Calculated properties

According to PET-OMAD-S (machine-learned potential), Bi2O2Se [I4/mmm] (+3.6% biaxial strain in the (110) plane) has a strain energy of 20.27 meV atom⁻¹ and a mean in-plane stress σ∥ (positive = tensile) of 4.637 GPa.
At the DFT (PBE) level, VTaO4 [Cmmm, orthorhombic] shows a mean atomic volume of 11.3 Å³ per atom.
At the DFT (PBEsol) level, epsilon-FeSi [P213] (+1.6% biaxial strain in the (001) plane, other dimensions held) shows a lowest optical-branch frequency at the BZ center (negative for an imaginary mode) of 202.5 cm-1.
According to DFT (PBEsol), L12 Ni3In has a density of states within about 0.2 eV of the Fermi energy of 1.039 states/eV per atom, a Fermi velocity averaged over the Fermi surface of 2.306 10⁵ m/s, a spin polarisation of the electronic states near the Fermi level of -44.89 % and a maximum spin magnetic moment on a single atom of 0.244 μB.